crystal  symmetry  functional  width of hyperbolic range [eV]  mean interband ε2 from 800 to 2500 nm
Ca2In17  R-3m  r²SCAN  0.00  87
Br4OOsTl  C2/m, #12  r2SCAN+rVV10  0.65  8.9
CaMg6Zn6  P6/mmm  r²SCAN  0.00  69
NbNi6Zn  P4/mmm, #123  r²SCAN  0.00  51